DFT results

crystal & space group & method & remark & density [g/cm³] \\
\hline
Ba$_2$Pd$_4$In$_3$Ga & P-4m2, tetragonal & DFT (r2SCAN) & - & 7.71 \\
TaNi$_7$As$_2$ & I4/mmm, tetragonal & DFT (r2SCAN) & - & 9.62 \\
BiInTe3 & P21/m & r²SCAN+rVV10 & elastically unstable & 6.01 \\
NbVF$_6$ & Fm-3m, cubic & r²SCAN+U & elastically unstable & 3.26 \\
CaZnO$_2$ & P3$_1$21, trigonal & DFT (r2SCAN) & elastically unstable & 4.15 \\
SrScBS$_4$ & P2$_1$/m, monoclinic & DFT (r2SCAN) & - & 3.23 \\
Li$_2$P$_2$S$_6$ & C2/m, monoclinic & DFT (r2SCAN) & - & 2.10 \\
Sr2Pt3CuZn4 & P-4m2 & DFT (r2SCAN) & - & 9.35 \\